Calculated properties

At the r2SCAN + Landauer transport level, Mg at the Σ11 (332)[1-10] STGB of Cu (fcc) (substituting for Cu, 3.34 solute atoms per nm²) (remark: this method missed its lab check on pure metals' clean boundaries; may not be converged) shows a solute contribution to the specific grain boundary resistance of -0.002 fΩ m², an ASR (area-specific resistance) of 0.180 fΩ m², a mean electron reflection probability of 16.8 % and a Landauer G/A of 0.9333 ×10¹⁵ S/m².
According to PBEsol + Landauer transport, fluorite CoSi<sub>2</sub> Σ3 (112)[1-10] symmetric tilt grain boundary with Ru replacing Co (2.89 solute atoms per nm²) (remark: the same calculation in r2SCAN missed its lab check on pure metals' clean boundaries; may not be converged) has a solute contribution to the specific grain boundary resistance of 0.14 fΩ m², an ASR (area-specific resistance) of 1.74 fΩ m², a mean electron reflection probability of 58.7 % and a Landauer G/A of 0.3376 ×10¹⁵ S/m².
According to r2SCAN + Landauer transport, Mn substitutionals on Si sites at the (131) TB in C54 TiSi<sub>2</sub> (2.74 solute atoms per nm², with a the shortest axis and c the longest) (remark: this method missed its lab check on pure metals' clean boundaries; what a magnetic solute adds depends strongly on the functional; may not be converged) has a solute contribution to the specific grain boundary resistance of 0.11 fΩ m², an ASR (area-specific resistance) of 2.05 fΩ m², a mean electron reflection probability of 56.1 % and a Landauer G/A of 0.2739 ×10¹⁵ S/m².
According to LAK + Landauer transport, Ag at the Σ3(110) twist GB in bcc Mo (substituting for Mo, 1.19 solute atoms per nm²) (remark: the same calculation in r2SCAN missed its lab check on pure metals' clean boundaries; may not be converged) has a solute contribution to the specific grain boundary resistance of 0.094 fΩ m², an ASR (area-specific resistance) of 0.886 fΩ m², a mean electron reflection probability of 49.6 % and a Landauer G/A of 0.5601 ×10¹⁵ S/m².
At the LAK + Landauer transport level, Ti solute at the Σ9 (221)[1-10] STGB in bcc W (substituting for W, 1.11 solute atoms per nm²) (remark: the same calculation in r2SCAN missed its lab check on pure metals' clean boundaries; may not be converged) shows a solute contribution to the specific grain boundary resistance of 0.020 fΩ m², an ASR (area-specific resistance) of 2.19 fΩ m², a mean electron reflection probability of 61.4 % and a Landauer G/A of 0.2796 ×10¹⁵ S/m².
At the PBEsol + Landauer transport level, Ta substituting for Al at the Σ5 (310)[001] symmetric tilt grain boundary in L12 Al3Sc (1.89 solute atoms per nm²) (remark: the same calculation in r2SCAN missed its lab check on pure metals' clean boundaries; may not be converged) shows a solute contribution to the specific grain boundary resistance of 0.050 fΩ m², an ASR (area-specific resistance) of 1.80 fΩ m², a mean electron reflection probability of 51.2 % and a Landauer G/A of 0.2836 ×10¹⁵ S/m².
At the LAK + Landauer transport level, Mg at the Σ5 (210)[001] symmetric tilt grain boundary in fcc Al (substituting for Al, 5.61 solute atoms per nm²) (remark: the same calculation in r2SCAN missed its lab check on pure metals' clean boundaries; may not be converged) shows a solute contribution to the specific grain boundary resistance of 0.28 fΩ m², an ASR (area-specific resistance) of 0.730 fΩ m², a mean electron reflection probability of 50.3 % and a Landauer G/A of 0.6886 ×10¹⁵ S/m².
At the LAK + Landauer transport level, Cl at the Σ9 (114)[1-10] symmetric tilt grain boundary in fcc Ir (substituting for Ir, 0.8 solute atoms per nm²) (remark: the same calculation in r2SCAN missed its lab check on pure metals' clean boundaries; a lower structure may exist; may not be converged) shows a solute contribution to the specific grain boundary resistance of 0.025 fΩ m², an ASR (area-specific resistance) of 0.595 fΩ m², a mean electron reflection probability of 54.5 % and a Landauer G/A of 0.9163 ×10¹⁵ S/m².
According to r2SCAN + Landauer transport, manganese incorporated on the aluminum sublattice at the Σ5 (210) symmetric tilt grain boundary about [001] in CsCl-type NiAl (5.45 solute atoms per nm²) (remark: this method missed its lab check on pure metals' clean boundaries; what a magnetic solute adds depends strongly on the functional; may not be converged) has a solute contribution to the specific grain boundary resistance of 0.272 fΩ m², an ASR (area-specific resistance) of 1.09 fΩ m², a mean electron reflection probability of 52.6 % and a Landauer G/A of 0.4827 ×10¹⁵ S/m².
At the r2SCAN + Landauer transport level, (111)-twinned MnP-type NiSi with Si replaced by C at the twin boundary (0.88 solute atoms per nm²) (remark: this method missed its lab check on pure metals' clean boundaries; may not be converged) shows a solute contribution to the specific grain boundary resistance of 0.040 fΩ m², an ASR (area-specific resistance) of 1.60 fΩ m², a mean electron reflection probability of 49.4 % and a Landauer G/A of 0.3095 ×10¹⁵ S/m².
According to r2SCAN + Landauer transport, W substituting for Al at the Σ5 (310)[001] symmetric tilt grain boundary in θ-CuAl2 (2.2 solute atoms per nm²) (remark: this method missed its lab check on pure metals' clean boundaries; may include another fault beside the boundary; may not be converged) has a solute contribution to the specific grain boundary resistance of 0.476 fΩ m², an ASR (area-specific resistance) of 0.978 fΩ m², a mean electron reflection probability of 47.5 % and a Landauer G/A of 0.4853 ×10¹⁵ S/m².
At the LAK + Landauer transport level, W at the symmetric Σ9 (221)[1-10] tilt GB in Rh (fcc) (substituting for Rh, 1.15 solute atoms per nm²) (remark: the same calculation in r2SCAN missed its lab check on pure metals' clean boundaries; may not be converged) shows a solute contribution to the specific grain boundary resistance of 0.047 fΩ m², an ASR (area-specific resistance) of 0.443 fΩ m², a mean electron reflection probability of 50.2 % and a Landauer G/A of 1.132 ×10¹⁵ S/m².